* α-cristobalite SiO2(101) slab bearing 4.9 single silanols (≡Si-OH) per square nanometer of surface, band of the torsion of OH bonded to Si (one mode per cell) at the reacting site after the step O-H* + Mo(NMe2)4 → O-Mo(NMe2)3* + HNMe2, 1.6 nm² cell: rev-vdW-DF2 (remark: not checked against measurements; the product may have lower forms) infrared intensity per cell for polarization perpendicular to the surface 4.0 km/mol